Simulation summary

compound, space group, case, method, remark, result
La8Hf15FeIr16, P-4m2, -, PBEsol, the magnetic order is undecided, magnetic moment 0.0 μ_B/atom
Y₄HfN₅, "Immm, No. 71", -, r2SCAN, -, density ρ 7.22 g cm⁻³; energy relative to the most stable decomposition products 21 meV atom⁻¹; cohesive energy of the solid 6.64 eV/atom; density of states at the Fermi level 0.14 per eV per atom
Ba₃Ir₂Zn₇, "I4/mmm, No. 139", -, r2SCAN+rVV10, -, volume per atom 26 Å^3/atom
Ti₃Ge₂, "P4/mbm, No. 127", (111) facet, r2SCAN, -, γ_surf 1.9 J/m2
Co3Si, P63/mmc, -, r2SCAN, -, elongation of the equilibrium crystal shape 1.04; equilibrium morphology flatness 1; Wulff area fraction of the main facet family 43 %; mean surface energy of the equilibrium morphology 1.846 J/m2; formation energy E_f of 5 nm NPs 0.015 eV/atom; Wadell sphericity of the Wulff polyhedron 0.92
ZrAl₈C₇, "R3̄m, No. 166", -, "the study of doping limits (r2SCAN, against HSE06's band edges)", -, E_C − E_F at the n-type doping limit -1.50 eV; p-type doping limit relative to the valence band maximum 0.13 eV
L12 ZrIr3, Pm-3m, (110) surface, r2SCAN, -, vacuum work function 4.4 eV
Al₇BN₈, "Cm, No. 8", interstitial P, "r2SCAN, against HSE06's band edges", -, "donor level below the CBM 2.05 eV; defect acceptor level above the valence band edge 3.34 eV; trap depth of the deepest defect level, relative to the nearest band edge 2.05 eV"
Hg3ZnTe4, I-42m, -, r2SCAN, -, E_f -0.3 eV/atom
Nb3P, I-4, -, r2SCAN, -, K_0 205 GPa
Fe2Co4GaSi, R-3m, -, r2SCAN, -, magnetic moment 1.4 μ_B/atom
10H-SiC, "P3m1, No. 156", Cu dopant on a Si site, "the study of a defect (r2SCAN, against HSE06's band edges)", -, defect formation energy at mid-gap under the most favorable growth conditions 4.67 eV
HfPdCu, "I4mm, No. 107", -, r2SCAN, -, volume per atom 16 Å^3/atom
Zn₁₅SnTa₈N₂₄, "P1, No. 1", -, HSE06, -, E_f -0.5 eV/atom
AlWCl8, Cmcm, (110) surface, r2SCAN, -, γ_surf 0.0 J/m2
TaPd₁₂Sn₃, "P4/mmm, No. 123", (114) facet, RPBE, -, vacuum work function 4.6 eV